Calculated properties

At the r²SCAN with semicore states level, an In atom (bonded to 5 O at 2.04 to 2.18 Å) in non-crystalline In-Ga oxide of metal composition In:Ga = 2:1 (melt-quench model no. 7, without defects) (remark: such values missed their lab check, which had only other elements; a learned potential made the glass; the sign means little, as η is near 1) shows a ¹¹⁵In nuclear quadrupole coupling constant (C_Q) of 206 MHz.
At the HSE06 level, an interstitial Co atom in rhombohedral perovskite LaAlO₃ (remark: a lower state may be missing; less sure for a partly filled d or f shell; r2SCAN misplaces the host's 4f levels; the host's gap may be too narrow; this method missed its lab check) shows a (+3/+2) charge transition level above the VBM of 0.81 eV, a (+3/+2) charge transition level below the CBM of 4.67 eV, a (+2/+1) charge transition level above the VBM of 2.18 eV, a (+2/+1) charge transition level below the CBM of 3.30 eV, a (+1/0) charge transition level above the VBM of 4.22 eV and a (+1/0) charge transition level below the CBM of 1.26 eV.
At the r2SCAN level, substitutional Cd on the P site in MoP (P6̄m2) shows a Cd Bader charge of -0.12 e, a μ(Cd) of 0 μ_B, a relaxation volume ΔV_rel of 8.4 Å^3, a nearest Cd–Mo separation of 2.61 Å and a nearest Cd–P separation of 3.11 Å.
According to PBE0-D3(BJ)//ωB97X-D3(BJ), the gas-phase reaction SiHCl₃ + CH₃SH → SiCl₃SCH₃ + H₂ has a reaction enthalpy ΔHr (298 K) of -53.9 kJ mol⁻¹.
According to HSE06, W on Hf's site next to Y on Zr's site in HfZrO4 (Pc) (an ordered alloy, in its lowest form at each charge) (remark: the supercell may bias an open shell's anisotropy; not checked against measurements) has a lowest principal elastic dipole moment at charge 0 (positive sign: defect expands the lattice) of 1.2 eV, a middle principal value of the elastic dipole tensor Pij at q = 0 (positive = expands the crystal) of 2.3 eV and a maximum eigenvalue of the elastic dipole tensor Pij for q = 0 (positive = expansive) of 5.7 eV.
At the binary-encounter-Bethe (BEB) theory on Hartree-Fock orbitals with an ωB97M-V threshold level, gaseous P(OEt)2 (name: diethoxophosphorus) (remark: this method missed its lab check) shows a peak total electron-impact ionisation cross-section of 16.3 Å².
According to HSE06, substitutional Pt on the Ga site in GaN (charge +2, spin 1/2, about Cs symmetry, nucleus: Ga with 4 N at 1.92 to 2.01 Å, 3.21 Å from the atom with the most spin, mean of 4 alike) has a ⁶⁹Ga quadrupole coupling constant of 26.2 MHz, an EFG asymmetry (Vxx − Vyy)/Vzz of 0.29, a spin density integrated over the atom's Voronoi cell of -0.001 electrons, a s contribution to the site's PAW-sphere spin magnetisation of -0.001 electrons, an integrated p spin density inside the atomic PAW sphere of -0.003 electrons and an integrated d spin density inside the atomic PAW sphere of 0.002 electrons.
At the r²SCAN+rVV10 level, a surface Si atom (bonded to 3 Si, and to Cl of the adsorbate; 2.1 Å below the adsorbate-free surface's top heavy atom) beside reacted ClF3 (split into Cl (on Si) and 3 × F (on Si)) on (110) face of silicon whose topmost atoms each carry a single hydrogen atom (at a coverage of 0.80/nm²) (remark: other products may be lower) shows a Si-Si bond length (min) of 2.33 Å, a length of the longest silicon–silicon bond of 2.34 Å and a surface–adsorbate Si–Cl bond length of 2.09 Å.
At the PBEsol at r²SCAN's lattice level, B on Be's site in wurtzite BeO (P63mc) (charge +1, C3v symmetry, atom: the defect's B, with 4 O as neighbours) shows a highest local vibrational mode (LVM) frequency with only this atom allowed to move of 838 cm^-1.
According to HSE06, substitutional Be on the Al site adjacent to substitutional Ti on the Al site in AlN (charge -1, spin 1/2, about Cs symmetry, nucleus: Ti with 5 N at 1.91 to 2.74 Å, part of the defect and with the most spin) (remark: transition-metal guests' couplings missed their lab check; much of the isotropic part may be the PAW potential's error; the orbital term is left out, and may be large) has a ⁴⁷Ti Fermi contact term a_iso of 40.5 MHz.
At the DD-PBE0 on HSE06 geometries level, substitutional Cl on the C site adjacent to substitutional P on the Si site in 4H-SiC (4H polytype, charge +1, spin 1/2, on the hexagonal site of C and the hexagonal site of Si, about Cs symmetry, nucleus: Si with 4 C at 1.88 to 1.90 Å, 2.65 Å from the atom with the most spin, mean of 2 alike) shows a spin density integrated over the atom's Voronoi cell of 0.051 electrons.
According to HSE06 on r²SCAN geometries, an O atom (bonded to 2 Ga and 1 Zn; 2.79 Å from the defect) at interstitial H (charge +1; as a hydroxyl; nearest metals Zn at 2.4 Å, Ga at 2.5 Å, In at 2.7 Å, Zn at 2.8 Å and Zn at 2.9 Å) in a-InGaZnO (In:Ga:Zn = 1:2:1) (remark: such values missed their lab check; a learned potential made the glass) has a C_Q (e²qQ/h) of ¹⁷O of 4.49 MHz.
According to DLPNO-CCSD(T)/CBS//B3LYP-D4 plus ωB97M-V/SMD solvation, Si–F bond cleavage in Si(OH)₃-F by OH⁻ in aqueous solution (plus 2 explicit H2O, etchant conc. 1 M, proceeding associatively) (remark: this method missed its lab check) has a ΔG(separated reactants → reactant complex) at 25 °C of -35.4 kJ mol⁻¹, a G(TS1) − G(separated reactants) for Si–O bond formation with H transfer at 25 °C of 18.8 kJ mol⁻¹, a free energy of the adduct intermediate relative to the isolated reactants at 25 °C of -33.0 kJ mol⁻¹, a relative free energy of TS2 at 25 °C (Si-F cleavage, separated reactants taken as zero) of -25.1 kJ mol⁻¹ and a relative free energy of the product complex (PC) at 25 °C, with the sum of the isolated reactants set to zero of -45.3 kJ mol⁻¹.
According to LAK on r²SCAN geometries, an O atom (bonded to 2 Ga and 1 Zn at 1.80 to 1.93 Å) in non-crystalline Ga-Zn oxide of metal composition Ga:Zn = 2:1 (melt-quench model no. 4, without defects) (remark: such values missed their lab check; a learned potential made the glass) has a C_Q (e²qQ/h) of ¹⁷O of 4.82 MHz.
According to r²SCAN+rVV10, the band of the bend of OH bonded to Hf and Si (mixed with the Si-O stretch of O bonded to Hf and Si; one mode per cell) at the reacting site after the step O-H* + O-Hf(OH)3* → (O)2Hf(OH)2* + H2O (earlier: HfCl4 binds at O-H and loses Cl as HCl, then H2O replaces the grafted group's Cl with OH, releasing HCl (three times)) on amorphous SiO₂ with a surface OH density of 4.1 nm⁻² (in-plane cell area of 1.5 nm²) (remark: not checked against measurements; one small patch, and a learned potential made the glass; the product may have lower forms) has an integrated IR absorption intensity per cell, polarised along the surface normal of 22 km/mol.
At the optB88-vdW//rev-vdW-DF2 level, the reaction N2* → 2 N* on Al-terminated NiAl(100) (remark: the same calculation in rev-vdW-DF2 missed its lab check) shows a forward barrier Ea,fwd, referenced to the adsorbed reactant of 0.81 eV and a transition-state energy referenced to the vapor-phase reactant of -0.27 eV.
According to ωB97M-V//ωB97X-D3(BJ), the gas-phase dissociative ionization e⁻ + YCp2(SiH3) → YCp2⁺ + SiH3 + 2 e⁻ (remark: not checked against measurements) has a minimum energy thermochemically required for the reaction at 0 K of 7.60 eV.
According to r2SCAN, I bound to the Al vacancy in OsAl (Pm3̄m) (I coordinated by 8 Os and 6 Al, vacancy formation energy included, I referenced to I2 gas and removed Al to elemental Al) (remark: not checked against measurements) has a solution energy E_sol excluding zero-point energy of 4.86 eV and an E_sol (with ZPE) of 4.89 eV.
At the PBEsol on r²SCAN geometries level, amorphous Pd₈₀Si₂₀ with one Pd atom replaced by Ti (site average) (remark: not checked against measurements; a learned potential made the glass) shows an E_f of the substitutional defect relative to bulk Ti and bulk Pd of -0.96 eV.
According to RPBE//rev-vdW-DF2, H adatom on Rh(111) already carrying 9.9 F atoms/nm² (in-plane cell area 1.01 nm²) (remark: the same calculation in rev-vdW-DF2 missed its lab check on clean surfaces) has a formation energy with H₂(g) as the reference state of -0.19 eV and a ΔE_ads relative to the clean surface (positive = weaker adsorption) of 0.18 eV.
According to DD-PBE0 on HSE06 geometries, an interstitial Ir atom in beta-Si₃N₄ (charge 0, spin 1/2, about C1 symmetry, nucleus: Si with 4 N at 1.72 to 1.74 Å, 3.54 Å from the atom with the most spin) (remark: the isotropic part lacks core polarization) has a ²⁹Si a_iso of 2.27 MHz and an A_dip(²⁹Si) (A∥ = A_iso + 2A_dip) of -1.02 MHz.
According to HISS, a regular Si-Si bond with added H and OH near the interface of SiO2 on Si0.75Ge0.25(001) strained to Si (z = 1.6 Å into Si₀.₇₅Ge₀.₂₅, with z = 0 at interface 1) (remark: one site in one model; a lower structure may be missing; its depth differs with its charge; not checked against measurements) has a reaction energy for passivation exchanging atoms with gas-phase H₂ and O₂, Fermi level at mid-gap of Si₀.₇₅Ge₀.₂₅, exothermic negative of -2.97 eV and a passivation reaction energy (negative if exothermic) from H2O (Fermi level at mid-gap of Si0.75Ge0.25) of -0.21 eV.
At the level of a mean-field microkinetic model on r²SCAN+rVV10//rev-vdW-DF2 (worse than guessing on published processes), thermally activated atomic layer deposition of Ni₂Si via a Ni(PF₃)₄–SiH₂Cl₂ pulse sequence on (100)-oriented, nickel-terminated δ-Ni₂Si (unit cell with b < a < c) (doses: 10 Pa for 2 s then 100 Pa for 10 s, with 5 s purges) (remark: this model missed its lab check; growth from the precursor alone may be false; some by-products' volatility is assumed; unlimited, CVD-like growth from an endless supply of gas, off the film's composition; not yet steady) shows a net number of Si atoms deposited per unit area per cycle at 300 °C of 2.5 atoms/nm².
According to RPBE//rev-vdW-DF2, the elementary step Si₂Cl₆* → SiCl₂SiCl₃* + Cl* on the Co/Si-terminated CoSi(100) surface precovered by 1.3 iPr-amd nm⁻² (1.56 nm² cell, iPr-amd: N,N'-diisopropylacetamidinate) (remark: the clean surface's cell may differ in width) has a ΔETS relative to the clean surface (gas-phase reference for both) of 1.22 eV.
According to rev-vdW-DF2, CH3 adsorbed on Si-terminated NiSi2(111) precovered with 5.2 CH3 per nm² (in-plane cell area 1.15 nm²) (remark: this method missed its lab check on clean surfaces) has an adsorption energy E_ads (negative = bound) of -2.43 eV and a ΔE_ads relative to the clean surface (positive = weaker adsorption) of 0.28 eV.
At the r2SCAN level, an O atom (bonded to 1 In and 2 Ga; 3.00 Å from the defect) at an O vacancy (charge 0; the missing O was bonded to 1 In and 3 Ga; nearest metals Ga at 1.6 Å, Ga at 1.7 Å, Ga at 2.3 Å, In at 2.7 Å and Ga at 3.2 Å) in non-crystalline In-Ga oxide of metal composition In:Ga = 1:2 (remark: such values missed their lab check; a learned potential made the glass) shows a C_Q (e²qQ/h) of ¹⁷O of 5.19 MHz and an electric-field-gradient (EFG) asymmetry η of 0.72.
According to optB88-vdW//rev-vdW-DF2, the SiH₂I₂* → SiH₂I* + I* step on Si-terminated TaSi₂(101̄2) at a CH₃ precoverage of 7.9 nm⁻² (in-plane cell area 1.53 nm²) (remark: the same calculation in rev-vdW-DF2 missed its lab check on clean surfaces' barriers; the surface itself rearranges; an adsorbed state may be short-lived; it may split as it lands; the layer has a lower arrangement that the search missed; a lower path, on which other bonds change too, may exist; the barrier may be too low, as DFT didn't follow the whole path) has a forward barrier Ea,fwd, referenced to the adsorbed reactant of 2.03 eV.
At the r2SCAN level, an O atom (bonded to 3 In and 1 Zn; to 4 In and 1 Zn without the defect; 3.11 Å from the defect) at an O vacancy holding two H (charge +2; as one H on metal and a hydroxyl; the missing O was bonded to 2 In, 1 Ga and 1 Zn; nearest metals Zn at 1.8 Å, Ga at 1.9 Å, In at 2.8 Å, In at 2.8 Å and In at 3.2 Å) in a-InGaZnO (In:Ga:Zn = 3:2:1) (remark: such values missed their lab check; a learned potential made the glass) shows a C_Q (e²qQ/h) of ¹⁷O of -1.90 MHz and an electric-field-gradient (EFG) asymmetry η of 0.38.
According to r²SCAN ΔSCF on r²SCAN+rVV10 geometries, a surface O atom (bonded to H and 2 La, and to Al of the adsorbate; donating an H bond to O; 0.2 Å above the adsorbate-free surface's top heavy atom) beside the adsorbed product of the step O-H* + AlMe2Cl → O-AlMeCl* + CH4 on hydroxyl-terminated hexagonal La₂O₃(0001) with a surface OH density of 10.0 nm⁻² (at a coverage of 0.83/nm²) (remark: its lab check passed, but had no case like this; one of several forms of this termination; the surface is metastable, as it has a lower form; the substrate's O line converged slowly; the product may have lower forms) has an initial-state term of ΔEB(O 1s) relative to the substrate line of 1.60 eV.
At the HSE06+D3(BJ)//r²SCAN+rVV10 level, a 2-atom Pd cluster on monolayer 1T-HfS2 (lowest form found, unreacted with the surface) (remark: the same calculation in r2SCAN+rVV10 missed its lab check; rests on an intact structure that is metastable against reacting with the surface) shows an Eb = [n E_adatom/slab − E_cluster/slab − (n − 1) E_slab]/n of -0.29 eV, a detachment energy of one atom to an isolated adatom of -0.58 eV and a binding energy per atom relative to free atoms (positive = bound) of 2.98 eV.
According to r²SCAN+rVV10, a shorted metal-ferroelectric-metal structure of Pca2_1 ZrO₂(001) with W(110) as top and bottom electrodes (10 cation layers thick, bcc W electrodes strained to the film, abrupt single-domain model, P relative to cubic fluorite, layers numbered from the interface P points away from) (remark: not checked against measurements) has an average Bader charge of the cations in cation plane 7 of 2.68 e, an average Bader charge of the cations in cation plane 8 of 2.68 e, an average Bader charge of the cations in cation plane 9 of 2.67 e and an average Bader charge of the cations in cation plane 10 of 2.29 e.
According to LAK on r²SCAN geometries, GaAlAs₂:Si (P-4m2, [Si] = 6.8×10²⁰ cm⁻³, 3.12% of As sites) (non-SOC calculation, ordered alloy host at its undoped r2SCAN lattice constants, periodic neutral impurity array) (remark: the same calculation in HSE06 missed its lab check) has a calculated band-gap change ΔEg for jellium hole doping of the pure host to the same carrier concentration of 0.009 eV, a blue shift of the absorption edge of the undoped host at the same hole concentration in jellium of 0.226 eV, a hole optical mass in the jellium-doped pure host at equal carrier density of 0.500 m_0 and an unscreened ħω_p (undoped host, same hole concentration in jellium) of 1.37 eV.